Computed values

| crystal | case | functional | remark | lg(D / cm² s⁻¹) at 100 °C for q = +2 | lg(D / cm² s⁻¹) at 200 °C for q = +2 | lg(D / cm² s⁻¹) at 300 °C for q = +2 | lg(D / cm² s⁻¹) at 400 °C for q = +2 |
|---|---|---|---|---|---|---|---|
| oxygen vacancy, low-density amorphous InGaZnO4, 5.24 g/cc | model 6 (168 atoms/cell) | HSE06 (relaxed in HSE06) + transition-state theory with r2SCAN prefactors | a learned potential made the glass; not checked against measurements; corrected for the glass's own relaxation | -24.6 | -19.4 | -16.1 | -13.8 |